Zr3Pd2N [Cmmm] | DFT (r2SCAN) | electrons per atom (filled shells, Zr 4d) 2.8 | band centre from the Fermi level (filled shells, Zr 4d) -2.55 eV | electrons per atom (filled shells, Pd 4d) 9.2 | band centre from the Fermi level (filled shells, Pd 4d) -3.60 eV | electrons per atom (filled shells, N 2p) 4.1 | band centre from the Fermi level (filled shells, N 2p) -4.89 eV
Sr4AlSi3 [Pmm2] | DFT (r2SCAN) (remark: metallic, and in good metals electrons carry most of the heat) | bulk over shear modulus 1.33 | longitudinal sound speed 5.07 km/s | transverse sound speed 3.11 km/s | mean sound speed 3.43 km/s | Debye temperature 332 K | minimum lattice thermal conductivity 0.66 W/(m K)
C14H13NOS [P21] | r2SCAN+rVV10 shifted to the HSE06 gap | refractive index at 589 nm (at 19° from c) 1.80 | refractive index at 589 nm (along b) 1.89 | refractive index at 589 nm (at 18° from a) 1.96
RaLa2Mn2O7 [I4/mmm] | r2SCAN+U | states at Fermi level with spin-orbit coupling 0.08 per eV per atom
NpOBr [P4/nmm] | r2SCAN+rVV10 | energy above hull 0.0 meV/atom | cohesive energy 6.01 eV/atom | density 9.33 g/cm³ | formation energy with spin-orbit coupling -2.848 eV/atom
Ca2Pd3Au4 [Fmmm] | DFT (r2SCAN) | colour CIELAB (L*) 82 | colour CIELAB (a*) -1 | colour CIELAB (b*) 5 | colour CIELAB (C*) 5
Ba3Y2MoO9 [Immm] | DFT (r2SCAN) | mean electron mass 1.80 m_e
Cu2ZnSiS4 [Pmn21] | GW (G0W0 from r2SCAN) | quasiparticle weight at valence top 0.73 | quasiparticle weight at conduction bottom 0.79